Computed values

We ran DFT (PBEsol) on ScNi4Zn [F-43m] (-0.75% biaxial strain in the (001) plane) and found that its density of states within about 0.2 eV of the Fermi level is 0.630 states/eV per atom, its energy relative to the unstrained cell is 1.126 meV/atom and its mean in-plane stress, positive in tension is -1.995 GPa.
When BaPbScTiO6 [F-43m] is calculated with revTPSS, the density of states within about 0.2 eV of the Fermi level is 0.637 states/eV per atom and the largest spin moment on one atom is 0.000 μB.
When Bi3 Co1 Cu1 [No. 186] (keeping the CoCuSn3 lattice) is calculated with vdW-DF-C09, the density of states within about 0.2 eV of the Fermi level is 0.610 states/eV per atom.
When LuAuSi [P-6m2] (+2.25% uniaxial strain along [0001]) is calculated with r2SCAN meta-GGA, the density of states within about 0.2 eV of the Fermi level is 0.313 states/eV per atom.
When Rh3Pt4 [Immm] is calculated with DFT (PBEsol), the density of states within about 0.2 eV of the Fermi level is 1.748 states/eV per atom.
We ran DFT (PBEsol) on Co1 Pd1 Sn6 [No. 148] and found that its density of states within about 0.2 eV of the Fermi level is 0.616 states/eV per atom.
We ran OFR2 on AuRh7 [Fm-3m] and found that its density of states within about 0.2 eV of the Fermi level is 1.660 states/eV per atom.
When La2Au6In [Fm-3m] is calculated with MS2 (remark: doubtful), the density of states within about 0.2 eV of the Fermi level is 0.588 states/eV per atom.
When Nb1 S4 Se2 Sn2 [No. 12] ((001)-plane biaxial strain: -0.75%) is calculated with DFT-LDA, the density of states within about 0.2 eV of the Fermi level is 0.268 states/eV per atom.
When Nb2NiBi [P21/m] (+1% biaxial strain in the (010) plane) is calculated with HSEsol+SOC, the density of states within about 0.2 eV of the Fermi level is 0.544 states/eV per atom, the energy relative to the unstrained cell is 1.469 meV/atom and the mean in-plane stress, positive in tension is 1.127 GPa.
When IrPt2CoAl4 [Cmmm] is calculated with DFT (PBEsol), the density of states within about 0.2 eV of the Fermi level is 0.291 states/eV per atom.
We ran BLYP on Au3 In1 [No. 139] and found that its density of states within about 0.2 eV of the Fermi level is 0.317 states/eV per atom and its mean Fermi velocity is 11.25 10⁵ m/s.
When Ba1 Ni1 P2 V1 [No. 119] ((001) in-plane biaxial strain of +2%, no out-of-plane cell relaxation) is calculated with SCAN, the density of states within about 0.2 eV of the Fermi level is 0.319 states/eV per atom, the spin polarisation near the Fermi level is 58.24 % and the largest spin moment on one atom is 1.311 μB.
We ran DFT (PBEsol) on Ni1 Pd1 Sn4 [No. 123] (uniaxially strained by +2.25% along [001]) and found that its density of states within about 0.2 eV of the Fermi level is 0.411 states/eV per atom, its energy relative to the unstrained cell is 3.080 meV/atom and its uniaxial stress, positive in tension is 2.165 GPa.
We ran DFT (PBEsol) on Fe3Pd3Pt2Ni2 [Pm] (+3.6% shear strain between [100] and [010]) and found that its density of states within about 0.2 eV of the Fermi level is 0.958 states/eV per atom, its spin polarisation near the Fermi level is -55.58 %, its largest spin moment on one atom is 2.955 μB, its energy relative to the unstrained cell is 4.095 meV/atom and its shear stress is 2.816 GPa.
When Al3 Ni1 Y3 Zn2 [No. 189] (uniaxially strained by -1% along [0001]) is calculated with DFT-LDA, the density of states within about 0.2 eV of the Fermi level is 0.684 states/eV per atom.
We ran HISS on CoCuIn [I4mm] and found that its density of states within about 0.2 eV of the Fermi level is 0.237 states/eV per atom, its mean Fermi velocity is 9.610 10⁵ m/s, its shear modulus (Hill average) is 56.30 GPa, its Young's modulus (Hill average) is 148.4 GPa, its elastic constant C11 is 171.3 GPa and its elastic constant C12 is 111.4 GPa.
When Cu2 Pd4 Si1 Y1 [No. 166] ((0001)-plane biaxial strain: +1.5%) is calculated with HSE06 hybrid DFT, the density of states within about 0.2 eV of the Fermi level is 0.375 states/eV per atom, the energy relative to the unstrained cell is 4.566 meV/atom and the mean in-plane stress, positive in tension is 3.164 GPa.
When C1 Mo2 N3 Nb2 [No. 156] (under 1.5 GPa pressure) is calculated with DFT (PBEsol), the density of states within about 0.2 eV of the Fermi level is 0.400 states/eV per atom.
We ran DFT (PBEsol) on Te1 Zr2 [No. 63] and found that its density of states within about 0.2 eV of the Fermi level is 0.716 states/eV per atom.
We ran r2SCAN meta-GGA on CoRu7 [Fm-3m] and found that its density of states within about 0.2 eV of the Fermi level is 0.981 states/eV per atom.
We ran DFT (PBEsol) on Al1 Ga1 Y2 [No. 123] and found that its density of states within about 0.2 eV of the Fermi level is 0.377 states/eV per atom, its mean Fermi velocity is 4.891 10⁵ m/s, its shear modulus (Hill average) is 35.40 GPa, its Young's modulus (Hill average) is 90.95 GPa, its elastic constant C11 is 90.49 GPa and its elastic constant C12 is 60.27 GPa.
We ran BEEF-vdW on Mn5Ni [Amm2] (+3% uniaxial strain along [010], other dimensions held) and found that its density of states within about 0.2 eV of the Fermi level is 1.391 states/eV per atom.
We ran DFT (PBEsol) on Co5 Fe1 Pd1 [No. 160] (ε = -2.4% along [11-20], all other strain components zero) and found that its density of states within about 0.2 eV of the Fermi level is 1.072 states/eV per atom, its spin polarisation near the Fermi level is -60.35 %, its largest spin moment on one atom is 2.398 μB, its energy relative to the unstrained cell is 8.364 meV/atom and its uniaxial stress, positive in tension is -10.32 GPa.
When Au1 In5 Sc1 [No. 123] (uniaxially strained by -1% along [001]) is calculated with DFT (PBEsol), the density of states within about 0.2 eV of the Fermi level is 0.432 states/eV per atom, the energy relative to the unstrained cell is 0.416 meV/atom and the uniaxial stress, positive in tension is -0.622 GPa.
When BaAl2NbO6 [I-42m] is calculated with LAK, the density of states within about 0.2 eV of the Fermi level is 0.383 states/eV per atom.
We ran r2SCAN meta-GGA on Ga1 La6 Lu1 O1 [No. 216] and found that its density of states within about 0.2 eV of the Fermi level is 1.086 states/eV per atom.
We ran WC on Al2 As1 In3 N4 [No. 44] ((001) in-plane biaxial strain of +1.6%, no out-of-plane cell relaxation) and found that its density of states within about 0.2 eV of the Fermi level is 0.085 states/eV per atom.
When K1 O3 Ru1 [No. 148] ((0001) in-plane biaxial strain of +4.5%, no out-of-plane cell relaxation) is calculated with DFT (PBEsol) (remark: doubtful: the average over energy may be far from the value at the Fermi level itself, and can even change the other way), the density of states within about 0.2 eV of the Fermi level is 0.543 states/eV per atom.
We ran MN15-L on As2 Se2 Sn1 Te2 [No. 119] (remark: doubtful) and found that its density of states within about 0.2 eV of the Fermi level is 0.298 states/eV per atom.
We ran r2SCAN meta-GGA on Al1 Au2 Fe1 O4 [No. 166] and found that its density of states within about 0.2 eV of the Fermi level is 0.148 states/eV per atom, its spin polarisation near the Fermi level is -41.10 %, its shear modulus (Hill average) is 62.28 GPa, its Young's modulus (Hill average) is 167.2 GPa, its elastic constant C11 is 258.4 GPa and its elastic constant C12 is 99.46 GPa.
We ran revTPSS on Al3 Ru2 [No. 139] ((001)-plane biaxial strain: -1%) and found that its density of states within about 0.2 eV of the Fermi level is 0.269 states/eV per atom.